Simulation summary

| compound | symmetry | case | theory | remark | result |
|---|---|---|---|---|---|
| free-standing (-111) slab of monoclinic (P21/c) ZrO2 with 6 cation layers | - | aluminum doping in the outermost cation plane, 2 Al in place of Zr plus 1 O vacancy per 44 Å², bare surfaces | r²SCAN+rVV10 | not checked against measurements | average bond-vector change from doping in cation layer 1, counting from the doped side 0.67 Å; average bond-vector change from doping in cation layer 2, counting from the doped side 0.14 Å; average bond-vector change from doping in cation layer 3, counting from the doped side 0.03 Å; average bond-vector change from doping in cation layer 4, counting from the doped side 0.01 Å; average bond-vector change from doping in cation layer 5, counting from the doped side 0.00 Å; average bond-vector change from doping in cation layer 6, counting from the doped side 0.00 Å |
| Ge4Se3S | P-1, No. 2 | substitutional Br on the Se site (BrSe), ordered-alloy cell, site 2i, Ge coordination number 3, mean interatomic distance to these Ge atoms 2.56 Å | r²SCAN+rVV10 | - | nearest-neighbor Br-Ge distance (charge state +1) 2.65 Å; displacement of Br from the lattice site in charge state +1 0.09 Å; nearest-neighbor Br-Ge distance (charge state -1) 2.63 Å; displacement of Br from the lattice site in charge state -1 0.07 Å |
| SiH(CH3)3(a) → SiH(CH3)2(a) + CH3(a) on the platinum (111) surface | - | - | optB88-vdW//rev-vdW-DF2 | the same calculation in rev-vdW-DF2 missed its lab check; it probably has a faster way to split | reaction barrier measured from the adsorbed reactant 0.99 eV; TS energy vs. gas-phase reactant 0.36 eV |
| amorphous Ga-Zn oxide (Ga:Zn = 2:1) | - | O atom (bonded to 3 Ga; 3.03 Å from the defect) at interstitial H (charge +1; as a hydroxyl; nearest metals Ga at 2.3 Å, Zn at 2.5 Å, Zn at 2.5 Å, Ga at 2.9 Å and Ga at 3.1 Å) | r²SCAN | not checked against measurements; a learned potential made the glass; without the cell's charged background, about 0.2 eV higher per unit of positive charge; with the core hole its sign may differ | initial-state O 1s core-level binding energy shift relative to the O average in the defect-free film 0.60 eV; defect-induced initial-state shift in the O 1s binding energy of the same atom 0.30 eV |
| gaseous [LiF]2 | - | name: lithium fluoride dimer | binary-encounter-Bethe (BEB) theory on G0W0 levels//ωB97X-D3(BJ) | not checked against measurements | σ_ion (total, electron impact, 15 eV) 0.474 Å²; σ_ion (total, electron impact, 20 eV) 1.62 Å²; σ_ion (total, electron impact, 30 eV) 3.19 Å²; σ_ion (total, electron impact, 50 eV) 4.68 Å²; σ_ion (total, electron impact, 70 eV) 5.25 Å²; σ_ion (total, electron impact, 100 eV) 5.45 Å² |
| NbB2 (niobium diboride) | P6/mmm, No. 191 | Al diffusion by exchange with a vacancy, Nb-site substitutional–vacancy pair, vacancy also on the Nb site | PBEsol on r²SCAN geometries | not checked against measurements; activation energies built on it missed their lab check | Em in the (001) plane 5.51 eV; upper limit on the migration energy for diffusion in all three dimensions 8.41 eV; highest saddle-point energy for solute jumps, relative to the most stable solute–vacancy pair 1.44 eV |
| oxygen vacancy with an added sulfur atom near the interface of amorphous Al2O3 deposited on β-Ga2O3(-201) | - | 1.1 Å from interface 1 on the amorphous Al2O3 side | TASK | one site in one model; a metastable level in HSE06; the passivant doesn't stay bonded at the defect; includes a wider rearrangement of the stack; its depth differs with its charge; the same calculation in HSE06 missed its lab check | (+6/+5) trap energy level above the β-Ga2O3 valence band (ET − EV) 1.14 eV |
| wurtzite gallium nitride | - | F–Be defect pair (F_i–Be_Ga), q = -1, S = 1/2, approximate Cs symmetry | HSE | - | spin population summed over all Be atoms 0.00 electrons; spin population summed over all F atoms 0.10 electrons; spin population summed over all Ga atoms 0.00 electrons; spin population summed over all N atoms 0.90 electrons |
| fluorinated monoclinic HfO2 (001) surface with 7.6 F in bridging sites per nm², after 7.6 HF per nm² adsorbed | - | removal of one surface atom as HfF4(g), 1.05 nm² surface cell | rev-vdW-DF2//r²SCAN+rVV10 | not checked against measurements; a rebuilt layer, which a real surface needn't reach; an upper bound; the starting surface has a lower form | energy of removal at the most favourable site found, using surface ligands where any are needed 3.89 eV |
| first-order saddle point on the gas-phase potential energy surface for MoCl5 + SiH3OH → Mo(OSiH3)Cl4 + HCl | - | doublet path; second reactant: a molecular model of a lone silanol, in its smallest model; surface modeled: silica | ωB97X-D3(BJ) | - | length of the Mo-Cl bond being cleaved 2.62 Å; MBO(Mo–Cl) for the breaking bond 0.58; length of the H-O bond being cleaved 1.29 Å; MBO(H–O) for the breaking bond 0.30; Mo-O distance (forming bond) 1.97 Å; BO_Mayer(Mo–O) of the forming bond 0.67 |
| non-crystalline Si2N2O with functional groups at areal densities of 1.7 nm⁻² (NH2), 3.4 nm⁻² (OH) and 3.4 nm⁻² (NH) | - | etch step (*N)(*O)2Si(OH) + H2O(g) → (*N)(*O)Si(OH)2 + *OH (H2O breaking the Si-O back bond), Si site with initial Si-O bond lengths of 1.62, 1.63 and 1.63 Å and Si-N of 1.71 Å, cleavage of the 1.63 Å bond, 1.18 nm² surface cell | rev-vdW-DF2//r²SCAN+rVV10 | not checked against measurements; its edge-sharing tetrahedra may be unusually reactive; one patch of a glass that a learned potential made; one site of one small amorphous model; the surface is metastable, as it has a lower form | reaction energy ΔEr (product relative to isolated reactants) 0.36 eV |
| amorphous phase of In-Ga-Zn-O with 3:1:2 cation stoichiometry | - | O atom (bonded to 2 In and 2 Zn; to 3 In and 1 Zn without the defect; 2.58 Å from the defect) at an O vacancy holding two H (charge 0; as two H on metals; the missing O was bonded to 4 In; nearest metals In at 2.1 Å, In at 2.2 Å, In at 2.5 Å, In at 2.5 Å and Ga at 3.6 Å) | HSE06 on r²SCAN geometries | such values missed their lab check; a learned potential made the glass | ¹⁷O quadrupole coupling constant (C_Q) -3.11 MHz |